Simulation summary

ZnAl (space group R-3m), +1% biaxial strain in the (0001) plane; PBE+D3; electronic DOS in a window of about ±0.2 eV centered on the Fermi energy: 0.300 states/eV per atom; mean carrier speed at the Fermi energy: 14.58 10⁵ m/s; energy difference ΔE with respect to the unstrained lattice: 2.393 meV atom⁻¹; mean in-plane stress σ_∥ (positive = tensile): 1.360 GPa
hafnium zirconium tungsten carbide Hf2ZrWC4 (space group C2/m), -0.5% biaxial strain in the (100) plane; r²SCAN; cell volume per atom: 11.8 Å3/atom
zirconium molybdenum selenide ZrMoSe4 (space group P-6m2); GFN1-xTB (tight binding) (remark: doubtful: it relaxed to a cell whose proportions differ from the given one's by over 8%); C33: 67.16 GPa; C44: 4.04 GPa; Poisson's ratio (Hill): 0.344
Pt3RuGe2Si2 (space group Pm); SCAN (remark: doubtful: it includes the strain energy of another functional's geometry); heat of formation: -0.71 eV atom⁻¹